{"compound": "AgRh(PO4)2", "space_group": "P-1", "method": "DFT-r2SCAN", "percent change of axes for 1 percent of volume (a)": 0.21, "percent change of axes for 1 percent of volume (b)": 0.43, "percent change of axes for 1 percent of volume (c)": 0.57}
{"compound": "AgIn3P2Te2", "space_group": "P-4m2", "method": "r2SCAN+rVV10", "percent change of axes for 1 percent of volume (a)": 0.34, "percent change of axes for 1 percent of volume (c)": 0.31}
{"compound": "Cr2AlC MAX phase", "space_group": "P63/mmc", "method": "DFT-r2SCAN", "percent change of axes for 1 percent of volume (a)": 0.30, "percent change of axes for 1 percent of volume (c)": 0.31}
{"compound": "HfFeGe", "space_group": "P-62m", "method": "DFT-r2SCAN", "percent change of axes for 1 percent of volume (a)": 0.31, "percent change of axes for 1 percent of volume (c)": 0.39}
{"compound": "Nb3B4", "space_group": "Immm", "method": "DFT-r2SCAN", "percent change of axes for 1 percent of volume (a)": 0.31, "percent change of axes for 1 percent of volume (b)": 0.37, "percent change of axes for 1 percent of volume (c)": 0.33}
{"compound": "Ta2MoO6", "space_group": "P-31m", "method": "r2SCAN+U", "remark": "In frozen waves, with the same functional and other k-points, the mode nearest to the one at 556 cm⁻¹ lies at 501, so that frequency is doubtful", "percent change of axes for 1 percent of volume (a)": 0.18, "percent change of axes for 1 percent of volume (c)": 0.63}
{"compound": "ScFe6Sn6", "space_group": "P6/mmm", "method": "DFT-r2SCAN", "percent change of axes for 1 percent of volume (a)": 0.35, "percent change of axes for 1 percent of volume (c)": 0.30}
{"compound": "LaRhGe2", "space_group": "Cmcm", "method": "DFT-r2SCAN", "percent change of axes for 1 percent of volume (a)": 0.42, "percent change of axes for 1 percent of volume (b)": 0.23, "percent change of axes for 1 percent of volume (c)": 0.35}
{"compound": "SrSi6", "space_group": "Cmcm", "method": "DFT-r2SCAN", "percent change of axes for 1 percent of volume (a)": 0.27, "percent change of axes for 1 percent of volume (b)": 0.28, "percent change of axes for 1 percent of volume (c)": 0.45}
{"compound": "YGa6", "space_group": "P4/nbm", "method": "DFT-r2SCAN", "percent change of axes for 1 percent of volume (a)": 0.40, "percent change of axes for 1 percent of volume (c)": 0.20}
{"compound": "LaZn5", "space_group": "P6/mmm", "method": "DFT-r2SCAN", "percent change of axes for 1 percent of volume (a)": 0.37, "percent change of axes for 1 percent of volume (c)": 0.27}
{"compound": "BaCaAs2", "space_group": "P-6m2", "method": "r2SCAN+rVV10", "percent change of axes for 1 percent of volume (a)": 0.32, "percent change of axes for 1 percent of volume (c)": 0.35}
{"compound": "GaRuO4", "space_group": "P21/c", "method": "DFT-r2SCAN", "percent change of axes for 1 percent of volume (a)": 0.31, "percent change of axes for 1 percent of volume (b)": 0.48, "percent change of axes for 1 percent of volume (c)": 0.25}
{"compound": "ScHf4N5", "space_group": "I4/m", "method": "DFT-r2SCAN", "percent change of axes for 1 percent of volume (a)": 0.34, "percent change of axes for 1 percent of volume (c)": 0.33}
{"compound": "B19 TiAu", "space_group": "Pmma", "method": "DFT-r2SCAN", "percent change of axes for 1 percent of volume (a)": 0.30, "percent change of axes for 1 percent of volume (b)": 0.47, "percent change of axes for 1 percent of volume (c)": 0.24}
{"compound": "Co2Al9", "space_group": "P21/c", "method": "DFT-r2SCAN", "percent change of axes for 1 percent of volume (a)": 0.35, "percent change of axes for 1 percent of volume (b)": 0.31, "percent change of axes for 1 percent of volume (c)": 0.33}